HSEsol gives wakefieldite-(Nd) (neodymium vanadate) (remark: the highest polar mode's) a TO phonon at Γ of 836 cm⁻¹.